MACE-MPA-0 (machine-learned potential) run on ZrHf4CN4 in Imm2, no. 44, -1.6% biaxial strain in the (001) plane finished: strain energy per atom = 10.65 meV atom⁻¹, average in-plane stress (σxx + σyy)/2 (tensile > 0) = -9.234 GPa
PBE0@PBE run on K3TaNb2O9 in Amm2, +4.5% biaxial strain in the (100) plane, other dimensions held finished: calculated minimum direct band gap = 5.607 eV